Computed values

Formula, Symmetry, Case, Functional, Remark, Result
Ti2Co2In, P4/mbm, "(101) surface, 10.7 Å film", r2SCAN+rVV10, -, average DOS within approximately ±0.2 eV of the Fermi level 0.789 states/eV per atom
rhombohedral MoTa₆, "R3̄, No. 148", "(101̄0) facet, film 10.5 angstroms in thickness", DFT-PBEsol, -, average DOS within approximately ±0.2 eV of the Fermi level 1.151 states/eV per atom
hexagonal GaMo₄GeC₂, "P6̄m2, No. 187", "(112̄0) facet, film 4.6 angstroms in thickness", DFT (r2SCAN), -, average DOS within approximately ±0.2 eV of the Fermi level 0.636 states/eV per atom
LaRh2NiGa4, R-3m, -, hybrid DFT (HSE06), -, average DOS within approximately ±0.2 eV of the Fermi level 0.345 states/eV per atom
PtNb₂, -, "(101) thin film, approximately 12 Å thick, with V on the outermost Nb sites", DFT-PBEsol, -, average DOS within approximately ±0.2 eV of the Fermi level 1.148 states/eV per atom; spin polarization near the Fermi level 4.52 %; max. atomic spin moment ms 1.663 μB
Pt5Ni7, C2/m, "(001) surface, 16.4 Å film", DFT (r2SCAN), -, average DOS within approximately ±0.2 eV of the Fermi level 0.941 states/eV per atom; spin polarization near the Fermi level -62.36 %; max. atomic spin moment ms 1.087 μB
tetragonal Ru₂ZrSi₂, "I4/mmm, No. 139", "(100) facet, film 8.1 angstroms in thickness", vdW-DF-cx, -, average DOS within approximately ±0.2 eV of the Fermi level 0.638 states/eV per atom
tetragonal TiScSi, "P4/nmm, No. 129", "(001) facet, film 21.5 angstroms in thickness", r2SCAN+rVV10, -, average DOS within approximately ±0.2 eV of the Fermi level 0.752 states/eV per atom
rhombohedral NiPtRu₂, "R3m, No. 160", "(112̄0) facet, film 5.3 angstroms in thickness", DFT (r2SCAN), -, average DOS within approximately ±0.2 eV of the Fermi level 1.347 states/eV per atom
monoclinic Co₂Fe₈Si, "C2/m, No. 12", "(001) facet, film 11.9 angstroms in thickness", DFT-PBEsol, -, average DOS within approximately ±0.2 eV of the Fermi level 0.934 states/eV per atom; spin polarization near the Fermi level -22.12 %; max. atomic spin moment ms 2.804 μB
In₂MgSr₃, -, "(110) thin film, with a thickness of about 9 Å", DFT-PBEsol, -, average DOS within approximately ±0.2 eV of the Fermi level 1.034 states/eV per atom
ScNi2Cu4, I4/mmm, -, DFT-PBEsol, -, average DOS within approximately ±0.2 eV of the Fermi level 0.566 states/eV per atom; isotropic shear modulus μ (Hill approximation) 54.77 GPa; VRH Young's modulus 147.4 GPa; elastic stiffness coefficient c11 213.5 GPa; elastic stiffness coefficient c12 160.6 GPa; elastic stiffness coefficient c13 99.27 GPa
rhombohedral GaNiPdBa, "R3m, No. 160", "(112̄0) facet, film 4.3 angstroms in thickness", hybrid DFT (HSE06), doubtful, average DOS within approximately ±0.2 eV of the Fermi level 0.543 states/eV per atom
tetragonal InAgAuPd, "I4̄m2, No. 119", "(100) facet, film 10.4 angstroms in thickness", DFT (r2SCAN), doubtful, average DOS within approximately ±0.2 eV of the Fermi level 0.360 states/eV per atom
tetragonal IrV₂Ti₂, "I4/mmm, No. 139", -, DFT-PBEsol, -, average DOS within approximately ±0.2 eV of the Fermi level 0.995 states/eV per atom; isotropic shear modulus μ (Hill approximation) 80.50 GPa; VRH Young's modulus 212.5 GPa; elastic stiffness coefficient c11 311.1 GPa; elastic stiffness coefficient c12 119.5 GPa; elastic stiffness coefficient c13 149.6 GPa
TiPdAu2, Pmmn, "(100) surface, 7.0 Å film", DFT (r2SCAN), -, average DOS within approximately ±0.2 eV of the Fermi level 0.809 states/eV per atom
cubic GaCuZr, "F4̄3m, No. 216", "(110) facet, film 10.5 angstroms in thickness", DFT-PBEsol, -, average DOS within approximately ±0.2 eV of the Fermi level 0.558 states/eV per atom
Pd3Ni3Ge2Si, P-62m, "(10-10) surface, 21.5 Å film", hybrid DFT (HSE06), -, average DOS within approximately ±0.2 eV of the Fermi level 0.207 states/eV per atom
tetragonal GaPd₂MgSr, "I4̄m2, No. 119", "(100) facet, film 6.3 angstroms in thickness", DFT-PBEsol, -, average DOS within approximately ±0.2 eV of the Fermi level 0.494 states/eV per atom
orthorhombic Zn₃ZrSc, "Cmcm, No. 63", -, DFT (r2SCAN), -, average DOS within approximately ±0.2 eV of the Fermi level 0.740 states/eV per atom
cubic CoRhMnSi, "F4̄3m, No. 216", "(110) facet, film 8.1 angstroms in thickness", DFT (r2SCAN), -, average DOS within approximately ±0.2 eV of the Fermi level 0.434 states/eV per atom; spin polarization near the Fermi level 32.13 %; max. atomic spin moment ms 3.948 μB
tetragonal W₄VNb₅, "P4/mmm, No. 123", -, HISS, -, average DOS within approximately ±0.2 eV of the Fermi level 0.775 states/eV per atom
monoclinic Cu₅Mg, "C2/m, No. 12", "(110) facet, film 10.0 angstroms in thickness", HSEsol, -, average DOS within approximately ±0.2 eV of the Fermi level 0.262 states/eV per atom
Ti3Ru, Immm, "(010) surface, 8.9 Å film", hybrid DFT (HSE06), -, average DOS within approximately ±0.2 eV of the Fermi level 0.661 states/eV per atom